{"compound": "NaLiAl2O4", "space_group": "C2/m, No. 12", "method": "DFT-PBEsol", "remark": "without LO-TO splitting", "highest-frequency Γ mode without LO–TO splitting [cm⁻¹]": 688}
{"compound": "Hf2MoNb2N5", "space_group": "I4mm, No. 107", "method": "PET-OMAD-S (machine-learned potential)", "remark": "without LO-TO splitting", "highest-frequency Γ mode without LO–TO splitting [cm⁻¹]": 608}
{"compound": "B2 PtTi", "space_group": "Pm-3m", "method": "DFT-PBE", "remark": "without LO-TO splitting", "highest-frequency Γ mode without LO–TO splitting [cm⁻¹]": 137}
{"compound": "Ga3SbN4", "space_group": "P-43m, No. 215", "method": "PET-OMat-S (machine-learned potential)", "remark": "without LO-TO splitting", "highest-frequency Γ mode without LO–TO splitting [cm⁻¹]": 539}
{"compound": "La5LuO9", "space_group": "P3m1, No. 156", "method": "MACE-MPA-0+D3(BJ) (machine-learned potential)", "remark": "without LO-TO splitting", "highest-frequency Γ mode without LO–TO splitting [cm⁻¹]": 526}
{"compound": "Sc2H3P3O9", "space_group": "P63/m, No. 176", "system": "+1.2% isotropic strain within the (0001) plane", "method": "DFT-PBE", "remark": "without LO-TO splitting", "highest-frequency Γ mode without LO–TO splitting [cm⁻¹]": 2421}
{"compound": "InBGaAl2P5", "space_group": "R3m", "method": "GFN1-xTB (tight binding)", "remark": "without LO-TO splitting", "highest-frequency Γ mode without LO–TO splitting [cm⁻¹]": 647}
{"compound": "GaBNAs", "space_group": "P-6m2, No. 187", "method": "PET-OMAD-S+D3(BJ) (machine-learned potential)", "remark": "without LO-TO splitting", "highest-frequency Γ mode without LO–TO splitting [cm⁻¹]": 914}
{"compound": "TiCuAl2", "space_group": "R3m", "method": "PET-OMat-S (machine-learned potential)", "remark": "without LO-TO splitting", "highest-frequency Γ mode without LO–TO splitting [cm⁻¹]": 334}
{"compound": "CuAu-I ordered InGaAs2", "space_group": "P-4m2, No. 115", "system": "-0.8% isotropic strain within the (001) plane", "method": "DFT-PBEsol", "remark": "without LO-TO splitting", "highest-frequency Γ mode without LO–TO splitting [cm⁻¹]": 242}
{"compound": "Cu6GaBi", "space_group": "P-6m2, No. 187", "method": "PET-OMat-S (machine-learned potential)", "remark": "without LO-TO splitting", "highest-frequency Γ mode without LO–TO splitting [cm⁻¹]": 209}
{"compound": "NaLaHf2O6", "space_group": "Amm2, No. 38", "method": "MACE-MPA-0 (machine-learned potential)", "remark": "without LO-TO splitting", "highest-frequency Γ mode without LO–TO splitting [cm⁻¹]": 786}
{"compound": "Al2AsSb", "space_group": "R3m, No. 160", "system": "+2.4% (10-10) biaxial strain, out-of-plane dimension fixed", "method": "DFT (LDA)", "remark": "without LO-TO splitting", "highest-frequency Γ mode without LO–TO splitting [cm⁻¹]": 341}
{"compound": "YGa2AlN4", "space_group": "P-42m, No. 111", "method": "PET-OMat-S (machine-learned potential)", "remark": "without LO-TO splitting", "highest-frequency Γ mode without LO–TO splitting [cm⁻¹]": 678}
{"compound": "VNbC2", "space_group": "P-6m2, No. 187", "system": "-2% isotropic strain within the (0001) plane", "method": "PET-OMat-S (machine-learned potential)", "remark": "without LO-TO splitting", "highest-frequency Γ mode without LO–TO splitting [cm⁻¹]": 674}
{"compound": "SnGe2SiO8", "space_group": "C2, No. 5", "method": "SevenNet-0 (machine-learned potential)", "remark": "without LO-TO splitting", "highest-frequency Γ mode without LO–TO splitting [cm⁻¹]": 1003}